Computed values

A vacancy of Hf in HfO2 in Pca21 (net spin 1 μB at charge -3 and 0 μB at charge -4, in a metastable form at charge -4) was studied in HISS (remark: one charge is never the lowest (negative U); such values missed their lab check), where its emission width at 0 K (electron capture at charge -3) equals 0.60 eV and its emission width at 0 K (hole capture at charge -4) equals 0.57 eV.